Computed values

Compound & Case & Theory & Remark & Result \\
\hline
gaseous V(SiH3)3 & name: tris(silyl)vanadium & ωB97M-V//ωB97X-D3(BJ) & - & V 3d character of the orbital vacated on vertical ionization 61 %; Si 3p character of the orbital vacated on vertical ionization 21 %; H 1s character of the orbital vacated on vertical ionization 11 %; Si 3s character of the orbital vacated on vertical ionization 6 %; rms radius of the hole orbital for vertical ionization 1.7 angstrom \\
gaseous VO(OiPr)2 & name: diisopropoxooxovanadium & ωB97M-V//ωB97X-D3(BJ) & - & V 3d character of the orbital vacated on vertical ionization 73 %; V 4s character of the orbital vacated on vertical ionization 13 %; O 2p character of the orbital vacated on vertical ionization 11 %; rms radius of the hole orbital for vertical ionization 1.2 angstrom \\
gaseous VOBr & name: bromooxovanadium & ωB97M-V//ωB97X-D3(BJ) & - & V 3d character of the orbital vacated on vertical ionization 92 %; Br 4p character of the orbital vacated on vertical ionization 6 %; rms radius of the hole orbital for vertical ionization 1.1 angstrom \\
gaseous VMe3 & name: trimethylvanadium & ωB97M-V//ωB97X-D3(BJ) & - & V 3d character of the orbital vacated on vertical ionization 93 %; rms radius of the hole orbital for vertical ionization 1.0 angstrom \\
gaseous VBr & name: vanadium monobromide & ωB97M-V//ωB97X-D3(BJ) & not a one-electron transition, so may not be a spectrum's first strong band & V 3d character of the orbital vacated on vertical ionization 84 %; Br 4p character of the orbital vacated on vertical ionization 13 %; rms radius of the hole orbital for vertical ionization 1.3 angstrom \\
gaseous V(NEtMe)2 & name: bis(ethylmethylamido)vanadium & ωB97M-V//ωB97X-D3(BJ) & - & V 3d character of the orbital vacated on vertical ionization 96 %; rms radius of the hole orbital for vertical ionization 1.0 angstrom \\